Calculated properties

| Formula | Symmetry | Functional | Result |
|---|---|---|---|
| TiTa2B4 | Immm, #71 | DFT (r2SCAN) | volume-specific absorption cross-section σ_abs/V of a small sphere in H₂O (400–700 nm) 13 μm²/μm³; volume-specific absorption cross-section σ_abs/V of a small sphere in H₂O (700–1350 nm) 4.9 μm²/μm³ |
| Ta4Mo | I4/m | DFT (r2SCAN) | wavelength of the dip in R(λ) 450 nm; reflectance at the dip minimum 48 % |